Computed values

We ran RPA@r2SCAN on IrGe2 (Fm-3m, no. 225) and found that its enthalpy of formation is -0.16 eV per atom.
When W2TiMoTe8 (Pmm2, no. 25) is calculated with r2SCAN+rVV10, the enthalpy of formation is -0.27 eV per atom.